Computed values

Compound & Symmetry & Theory & Result \\
\hline
CmB₃O₆ & C2/c & r2SCAN meta-GGA & occupation number n_6d per Cm atom 1.1; center of gravity of occupied Cm 6d states relative to the valence band edge Ev -3.61 eV; occupation number n_5f per Cm atom 7.1; center of gravity of occupied Cm 5f states relative to the valence band edge Ev -0.70 eV; per-atom electron population of the occupied B(2p) states 1.1; occupied B 2p band center relative to the valence band maximum -5.90 eV \\
Al₂Ga₂Ag & R3̄m & r2SCAN meta-GGA & per-atom electron population of the occupied Ag(4d) states 9.8; EF-referenced center of mass of the occupied Ag 4d partial DOS -5.72 eV; per-atom electron population of the occupied Ga(4s) states 1.2; EF-referenced center of mass of the occupied Ga 4s partial DOS -5.17 eV; per-atom electron population of the occupied Ga(4p) states 1.8; EF-referenced center of mass of the occupied Ga 4p partial DOS -4.66 eV \\
ordered ScGa₀.₂₅Al₀.₇₅ & R3̄m & r2SCAN meta-GGA & per-atom electron population of the occupied Al(3p) states 2.3; EF-referenced center of mass of the occupied Al 3p partial DOS -2.77 eV \\
NpCu₂CeO₂S₂ & P4mm & r2SCAN meta-GGA & per-atom electron population of the occupied S(3p) states 4.8; occupied S 3p band center relative to the valence band maximum -5.22 eV \\
Au₅Pd₂La₅ & C2/m & r2SCAN meta-GGA & per-atom electron population of the occupied La(5d) states 2.1; EF-referenced center of mass of the occupied La 5d partial DOS -2.46 eV; per-atom electron population of the occupied La(4f) states 0.2; EF-referenced center of mass of the occupied La 4f partial DOS -2.43 eV; per-atom electron population of the occupied Pd(4d) states 9.3; EF-referenced center of mass of the occupied Pd 4d partial DOS -3.17 eV \\
Ca4Mg2Ag5 & Ibam & r2SCAN meta-GGA & per-atom electron population of the occupied Ag(4d) states 9.9; EF-referenced center of mass of the occupied Ag 4d partial DOS -5.10 eV \\
SnLi₂KF₈ & P1̄ & r2SCAN meta-GGA & per-atom electron population of the occupied K(3p) states 6.0; occupied K 3p band center relative to the valence band maximum -9.28 eV; per-atom electron population of the occupied Sn(5s) states 0.5; occupied Sn 5s band center relative to the valence band maximum -5.79 eV; per-atom electron population of the occupied Sn(5p) states 0.7; occupied Sn 5p band center relative to the valence band maximum -3.50 eV \\
SnPdNd & Pnma & r2SCAN meta-GGA & per-atom electron population of the occupied Sn(5p) states 2.9; EF-referenced center of mass of the occupied Sn 5p partial DOS -2.30 eV \\
Ca2YMg3 & P4/mmm & r2SCAN meta-GGA & per-atom electron population of the occupied Y(4d) states 2.6; EF-referenced center of mass of the occupied Y 4d partial DOS -1.01 eV \\
Al₄InZn₃Sr₂ & P4̄m2 & r2SCAN meta-GGA & per-atom electron population of the occupied Al(3p) states 2.8; EF-referenced center of mass of the occupied Al 3p partial DOS -2.49 eV \\
HfOSe & P2₁3 & r2SCAN meta-GGA & per-atom electron population of the occupied Hf(5d) states 2.0; occupied Hf 5d band center relative to the valence band maximum -3.73 eV; per-atom electron population of the occupied O(2p) states 4.9; occupied O 2p band center relative to the valence band maximum -4.30 eV; per-atom electron population of the occupied Se(4p) states 4.6; occupied Se 4p band center relative to the valence band maximum -2.00 eV \\
C12H9F6N4P & P21 & r²SCAN+rVV10 & per-atom electron population of the occupied N(2p) states 3.3; occupied N 2p band center relative to the valence band maximum -3.75 eV; per-atom electron population of the occupied F(2p) states 5.6; occupied F 2p band center relative to the valence band maximum -4.10 eV \\
Ba3Pd4Ag2 & C2/m & r2SCAN meta-GGA & per-atom electron population of the occupied Ba(5p) states 6.0; EF-referenced center of mass of the occupied Ba 5p partial DOS -14.04 eV; per-atom electron population of the occupied Pd(4d) states 9.6; EF-referenced center of mass of the occupied Pd 4d partial DOS -2.61 eV; per-atom electron population of the occupied Ag(4d) states 9.9; EF-referenced center of mass of the occupied Ag 4d partial DOS -4.88 eV \\
SnNa₂HBr₅ & Cmc2₁ & r²SCAN+rVV10 & per-atom electron population of the occupied Sn(5s) states 2.0; occupied Sn 5s band center relative to the valence band maximum -4.97 eV; per-atom electron population of the occupied Sn(5p) states 1.5; per-atom electron population of the occupied H(1s) states 0.6; occupied H 1s band center relative to the valence band maximum -6.20 eV; per-atom electron population of the occupied Br(4p) states 5.5 \\
La₃Cr₂CmV₂O₁₂ & Pmm2 & r²SCAN+U & per-atom electron population of the occupied O(2p) states 4.9; occupied O 2p band center relative to the valence band maximum -4.42 eV \\
ordered Cs₂K₀.₅Na₀.₅Sb & P6̄m2 & r²SCAN+rVV10 & per-atom electron population of the occupied Cs(5p) states 6.0; occupied Cs 5p band center relative to the valence band maximum -9.78 eV; per-atom electron population of the occupied K(3p) states 6.0; occupied K 3p band center relative to the valence band maximum -14.71 eV; per-atom electron population of the occupied Sb(5s) states 1.8; occupied Sb 5s band center relative to the valence band maximum -7.25 eV \\
Ni9PdSb2 & P4/mmm & r2SCAN meta-GGA & per-atom electron population of the occupied Ni(3d) states 8.9; EF-referenced center of mass of the occupied Ni 3d partial DOS -1.93 eV; per-atom electron population of the occupied Pd(4d) states 9.4; EF-referenced center of mass of the occupied Pd 4d partial DOS -3.39 eV; per-atom electron population of the occupied Sb(5s) states 1.6; EF-referenced center of mass of the occupied Sb 5s partial DOS -10.96 eV \\
RhCrAlO₆ & P4₂nm & r2SCAN meta-GGA & per-atom electron population of the occupied Al(3p) states 0.6; EF-referenced center of mass of the occupied Al 3p partial DOS -4.98 eV; per-atom electron population of the occupied Cr(3d) states 3.9; EF-referenced center of mass of the occupied Cr 3d partial DOS -3.31 eV; per-atom electron population of the occupied Rh(4d) states 6.8; EF-referenced center of mass of the occupied Rh 4d partial DOS -3.51 eV \\
Ru₃Gd₂Ge₅ & Ibam & r2SCAN meta-GGA & per-atom electron population of the occupied Gd(5d) states 2.2; EF-referenced center of mass of the occupied Gd 5d partial DOS -2.92 eV; per-atom electron population of the occupied Gd(4f) states 7.1; EF-referenced center of mass of the occupied Gd 4f partial DOS -5.34 eV; per-atom electron population of the occupied Ru(4d) states 7.5; EF-referenced center of mass of the occupied Ru 4d partial DOS -2.53 eV \\
GaPdSc & P6₃/mmc & r2SCAN meta-GGA & per-atom electron population of the occupied Sc(3d) states 1.8; EF-referenced center of mass of the occupied Sc 3d partial DOS -2.10 eV; per-atom electron population of the occupied Pd(4d) states 9.2; EF-referenced center of mass of the occupied Pd 4d partial DOS -3.56 eV; per-atom electron population of the occupied Ga(4s) states 1.2; EF-referenced center of mass of the occupied Ga 4s partial DOS -6.62 eV \\
C₉H₈N₁₂O₈ & P1̄ & r²SCAN+rVV10 & per-atom electron population of the occupied C(2p) states 2.4; occupied C 2p band center relative to the valence band maximum -5.32 eV; per-atom electron population of the occupied H(1s) states 0.6; occupied H 1s band center relative to the valence band maximum -7.12 eV; per-atom electron population of the occupied O(2p) states 4.3; occupied O 2p band center relative to the valence band maximum -3.52 eV \\
MgTe & Cmcm & r²SCAN+rVV10 & per-atom electron population of the occupied Te(5s) states 1.9; occupied Te 5s band center relative to the valence band maximum -10.15 eV; per-atom electron population of the occupied Te(5p) states 5.2; occupied Te 5p band center relative to the valence band maximum -1.62 eV \\
C18H14N4O3 & P-1 & r²SCAN+rVV10 & per-atom electron population of the occupied N(2p) states 3.1; occupied N 2p band center relative to the valence band maximum -4.66 eV \\
PtCo₂ & Cm & r2SCAN meta-GGA & per-atom electron population of the occupied Co(3d) states 7.7; EF-referenced center of mass of the occupied Co 3d partial DOS -2.76 eV; per-atom electron population of the occupied Pt(5d) states 9.0; EF-referenced center of mass of the occupied Pt 5d partial DOS -4.23 eV \\
CdGeO₃ perovskite & Pnma & r2SCAN meta-GGA & per-atom electron population of the occupied O(2p) states 5.1; occupied O 2p band center relative to the valence band maximum -2.69 eV \\
Ga₄NiSr & Cmcm & r2SCAN meta-GGA & per-atom electron population of the occupied Ni(3d) states 8.9; EF-referenced center of mass of the occupied Ni 3d partial DOS -2.13 eV; per-atom electron population of the occupied Ga(4s) states 1.2; EF-referenced center of mass of the occupied Ga 4s partial DOS -6.03 eV; per-atom electron population of the occupied Ga(4p) states 2.2; EF-referenced center of mass of the occupied Ga 4p partial DOS -3.05 eV \\
BiAgPd₃ & P2₁/m & r2SCAN meta-GGA & per-atom electron population of the occupied Pd(4d) states 9.4; EF-referenced center of mass of the occupied Pd 4d partial DOS -2.50 eV; per-atom electron population of the occupied Ag(4d) states 9.8; EF-referenced center of mass of the occupied Ag 4d partial DOS -4.66 eV; per-atom electron population of the occupied Bi(6s) states 1.8; EF-referenced center of mass of the occupied Bi 6s partial DOS -11.19 eV \\
Ru₅MnHf₆ & Immm & r2SCAN meta-GGA & per-atom electron population of the occupied Hf(5d) states 2.9; EF-referenced center of mass of the occupied Hf 5d partial DOS -2.62 eV; per-atom electron population of the occupied Mn(3d) states 6.0; EF-referenced center of mass of the occupied Mn 3d partial DOS -1.01 eV; per-atom electron population of the occupied Ru(4d) states 7.4; EF-referenced center of mass of the occupied Ru 4d partial DOS -2.61 eV \\
YLa₄Te₅ & I4/mmm & r²SCAN+rVV10 & per-atom electron population of the occupied Te(5p) states 4.4; EF-referenced center of mass of the occupied Te 5p partial DOS -4.12 eV \\
CaAgSn2Se4 & P2/m & r²SCAN+rVV10 & per-atom electron population of the occupied Ag(4d) states 9.8; EF-referenced center of mass of the occupied Ag 4d partial DOS -3.88 eV; per-atom electron population of the occupied Sn(5s) states 1.8; EF-referenced center of mass of the occupied Sn 5s partial DOS -5.97 eV; per-atom electron population of the occupied Sn(5p) states 1.8; per-atom electron population of the occupied Se(4p) states 4.8 \\
PtIr₃La₈Te₄ & R3̄m & r²SCAN+rVV10 & per-atom electron population of the occupied La(5d) states 2.0; EF-referenced center of mass of the occupied La 5d partial DOS -2.75 eV; per-atom electron population of the occupied La(4f) states 0.2; EF-referenced center of mass of the occupied La 4f partial DOS -2.25 eV; per-atom electron population of the occupied Ir(5d) states 8.1; EF-referenced center of mass of the occupied Ir 5d partial DOS -2.47 eV \\
InK₅O₄ & Pmmn & r2SCAN meta-GGA & per-atom electron population of the occupied K(3p) states 6.0; occupied K 3p band center relative to the valence band maximum -12.74 eV; per-atom electron population of the occupied In(5s) states 0.8; occupied In 5s band center relative to the valence band maximum -5.04 eV; per-atom electron population of the occupied In(5p) states 0.9; occupied In 5p band center relative to the valence band maximum -1.40 eV \\